(110)-oriented RhTa₂Zr₂ surface (space group No. 139), 4.7 Å film / DFT-HSE06 / DOS near EF (about ±0.2 eV) 0.970 states/eV per atom